Simulation summary

* Hf1 O8 Sn3 in P2/m, monoclinic: GGA-PBE mean electron effective mass 0.24 electron masses
* HfTiZr2O8 in P-42m, +3% uniaxial strain along [001]: r²SCAN mean electron effective mass 2.60 electron masses
* Ba3 O9 Sn1 Ti2 in P4/mmm, tetragonal, +2.4% (100) biaxial strain: GGA-PBE mean electron effective mass 0.48 electron masses
* ZnCdSSe in Pm, +1% uniaxial strain along [010]: GGA-PBEsol mean electron effective mass 0.10 electron masses
* S3 Se3 Sn2 Ti1 in P3m1, trigonal: r²SCAN mean electron effective mass 0.81 electron masses
* F4 Mg1 Ni1 in Cmmm, orthorhombic: PBE+U mean electron effective mass 2.42 electron masses
* Al1 Li1 Nb1 O6 Sb1 in Pm, monoclinic: r²SCAN (remark: doubtful) mean electron effective mass 1.82 electron masses
* Hf1 O6 Pb2 Zr1 in R3m, rhombohedral: GGA-PBEsol mean electron effective mass 0.35 electron masses
* orthorhombic La₂Ti₂O₇ in Cmc2₁, orthorhombic, sheared by +1.2% between the [010] and [100] axes: r²SCAN mean electron effective mass 1.55 electron masses
* Mo1 S1 Se1, 2D form, in-plane uniaxial ε = -0.75%, ⊥ shortest lattice translation: GGA-PBE mean electron effective mass 0.52 electron masses
* O4 Sc1 Ta1 in P-4m2, tetragonal: GGA-PBE (remark: doubtful) mean electron effective mass 0.69 electron masses
* Cl6 Na2 Re1 in R-3, rhombohedral: rVV10 (remark: not the ground state; doubtful) mean electron effective mass 2.00 electron masses
* Fe1 H2 In1 O4 in Pm, monoclinic: PBE+U (remark: doubtful) mean electron effective mass 4.97 electron masses
* Br4 Zr1 in P2/c, monoclinic, +3% (001) biaxial strain: r²SCAN+D3(BJ) (remark: doubtful: the k-points may have missed a band edge, or a crossing of bands) mean electron effective mass 3.41 electron masses
* ordered Mg₀.₅Zn₀.₅O in Pm, monoclinic: AM05 mean electron effective mass 0.25 electron masses
* Al1 N3 Sc1 Y1 in Imm2, orthorhombic, at p = 8 GPa: BLYP (remark: doubtful) mean electron effective mass 0.33 electron masses